Calculated properties

ZrS2I2 (space group C2/m), neutral I-on-S antisite (site 1 of 2), 30-atom cell, from the pure elements by HSE06+D3(BJ) (remark: doubtful: it includes the strain energy of another functional's geometry) → energy of formation 0.76 eV
tetragonal Na<sub>6</sub>S<sub>2</sub>O<sub>9</sub> (space group I4/mmm, No. 139), neutral sulfur monovacancy, 34-atom cell, from the pure elements by r²SCAN → energy of formation 13.93 eV